## interstitial H in amorphous Ga-Zn-O with an Ga/Zn atomic ratio of 5/1, 174-atom model no. 7
r2SCAN + transition-state theory results
remark: a learned potential made the glass; not checked against measurements
isotope ratio of diffusion coefficients DH/DD at T = 100 °C: 1.8
isotope ratio of diffusion coefficients DH/DD at T = 200 °C: 1.6

## interstitial H in amorphous In-Sn-Zn oxide (In:Sn:Zn = 1:1:1), 150-atom sample no. 1
r2SCAN + transition-state theory results
remark: a learned potential made the glass; not checked against measurements
isotope ratio of diffusion coefficients DH/DD at T = 100 °C: 3.0
isotope ratio of diffusion coefficients DH/DD at T = 200 °C: 2.2
isotope ratio of diffusion coefficients DH/DD at T = 300 °C: 1.8
isotope ratio of diffusion coefficients DH/DD at T = 400 °C: 1.6

## H interstitial in low-density amorphous InGaZnO4 (4.75 g/cm³), 168-atom model no. 1
r2SCAN + transition-state theory results
remark: a learned potential made the glass; not checked against measurements
isotope ratio of diffusion coefficients DH/DD at T = 100 °C: 1.9
isotope ratio of diffusion coefficients DH/DD at T = 200 °C: 1.9
isotope ratio of diffusion coefficients DH/DD at T = 300 °C: 1.8
isotope ratio of diffusion coefficients DH/DD at T = 400 °C: 1.7